{"compound": "Hg4STe3", "space_group": "Pmm2", "system": "neutral H interstitial, 32-atom cell", "method": "DFT-LDA", "theoretical E_gap (HOMO-LUMO) [eV]": 0.000}
{"compound": "KTaO3", "space_group": "Pm-3m", "system": "neutral K interstitial, 40-atom cell", "method": "GGA-PBE", "maximum host-atom displacement Δr_max [Å]": 0.497}